Computed values

TlHg2InBr8 [P-1] / r2SCAN+rVV10 / field gradient Vzz (Hg) -33.3 ×10²¹ V/m² / field gradient's asymmetry (Hg) 0.56 / quadrupole coupling size (Hg) 312 MHz / highest NQR line (Hg) 164 MHz
I-4 Cu2ZnGeTe4(100) on I-42d AgAlSe2(101) / r2SCAN+rVV10 / work of separation 0.39 J/m²
cubic TiRuIrIn [F-43m] / HSE06 + SOC / undoped Seebeck coefficient with scattering by density of states (300 K) 458 μV/K / undoped Seebeck coefficient with scattering by density of states (600 K) 247 μV/K / undoped Seebeck coefficient with scattering by density of states (900 K) 179 μV/K
triclinic CaGe2O5, Cl dopant on an O site (Cl_O), site 2i at 0.38 0.23 0.07, in the growth that favours it most / r2SCAN with HSE06 band edges / formation energy with Fermi level in mid gap 1.46 eV
monoclinic La2Pt6Si [C2/m] / r2SCAN / field gradient Vzz (La) 2.23 ×10²¹ V/m² / field gradient's asymmetry (La) 0.57 / quadrupole coupling size (La) 11.1 MHz / highest NQR line (La) 2.30 MHz
MgZrCoPt [F-43m] / r2SCAN + SOC / orbital moments (spins along c, Co) 0.045 μB / orbital moments (spins along c, Pt) 0.031 μB / orbital moments (spins along a, Co) 0.050 μB / orbital moments (spins along a, Pt) 0.010 μB
triclinic Mg2V2O7 [P-1], Mg vacancy (Vac_Mg), site 2i at 0.01 0.29 0.08, in the growth that favours it most / r2SCAN with HSE06 band edges / formation energy with Fermi level at valence band top (charge +2) 0.35 eV / formation energy with Fermi level at valence band top (charge +1) 2.08 eV / formation energy with Fermi level at valence band top (charge 0) 3.83 eV / formation energy with Fermi level at valence band top (charge -2) 7.43 eV
monoclinic BaSn2S3 [P2_1/m], valence-band holes / r2SCAN + SOC / Seebeck coefficient at 600 K (doping 1e+21 per cm³) 34 μV/K
trigonal Cs4Au6S5 [P31m], 197Au Mössbauer spectroscopy / r2SCAN+rVV10 / quadrupole splitting (Au) -5.73 mm/s / field gradient Vzz (Au) -54.0 ×10²¹ V/m² / field gradient's asymmetry (Au) 0.08
hexagonal BaPt2In [P6_3/mmc] / r2SCAN / field gradient Vzz (Pt) 23.3 ×10²¹ V/m² / field gradient's asymmetry (Pt) 0.00
orthorhombic perovskite PbZrO3 [Pbam], O self-interstitial (O_i), in the growth that favours it most / r2SCAN with HSE06 band edges (remark: From another starting structure this defect rearranged the whole cell, so a lower form exists, its energies are upper limits, and its levels may be wrong) / formation energy with Fermi level at valence band top (charge +2) 0.39 eV
hexagonal Sm2Co7B3 [P6/mmm] / r2SCAN / plasma frequency 2.10 eV / rms Fermi velocity 2.22 ×10⁵ m/s / resistivity times mean free path 27.9 ×10⁻¹⁶ Ω m² / lowest plasma frequency 1.96 eV / highest plasma frequency 2.36 eV / resistivity times mean free path along best axis 26.8 ×10⁻¹⁶ Ω m²